First-principles data

When Na3ScV2O8 (Pnnm) is calculated with r²SCAN, the average volume per atom is 12.8 Å³/atom.
We ran r²SCAN on orthorhombic KNbTeO₆ (Ima2) and found that its average volume per atom is 15.2 Å³/atom.
We ran r²SCAN on CdInO(BO3) (Pnma) and found that its average volume per atom is 11.9 Å³/atom.
We ran PBEsol on normal spinel Mg₂TiO₄ (Fd3̄m) and found that its average volume per atom is 10.5 Å³/atom.
We ran r²SCAN on trigonal Zr₂In₂C (P3̄m1) and found that its average volume per atom is 19.3 Å³/atom.
We ran r2SCAN+U on Pb2NiF6 (I4/mmm) and found that its average volume per atom is 13.6 Å³/atom.
We ran r²SCAN on YSn4Te2 (P-3m1) and found that its average volume per atom is 36.7 Å³/atom.
We ran r²SCAN on monoclinic Th₂SiO₆ (C2/c) and found that its average volume per atom is 12.8 Å³/atom.
We ran r2SCAN+rVV10 on rhombohedral InSnI₃ (R3̄) and found that its average volume per atom is 43.1 Å³/atom.
We ran r2SCAN+rVV10 on CaMgTe2 (I41/amd) and found that its average volume per atom is 29.2 Å³/atom.
When tetragonal NbNiPd₂ (I4/mmm) is calculated with r²SCAN, the average volume per atom is 14.3 Å³/atom.
We ran r2SCAN+rVV10 on tetragonal Mg₃Cd₃Te₂Se₄ (P4̄m2) and found that its average volume per atom is 29.5 Å³/atom.
We ran r2SCAN+rVV10 on monoclinic K₂SmP₂S₇ (C2) and found that its average volume per atom is 26.0 Å³/atom.
When Cs3Ba7N (P4/mbm) is calculated with PBEsol, the average volume per atom is 62.0 Å³/atom.
We ran r2SCAN+U on triclinic Sr₃₉CaLaCu₁₅O₆₄ (P1) and found that its average volume per atom is 14.3 Å³/atom.
When cubic Tm₄Ir₃Pt₉ (Pm3̄m) is calculated with BEEF-vdW, the average volume per atom is 17.2 Å³/atom.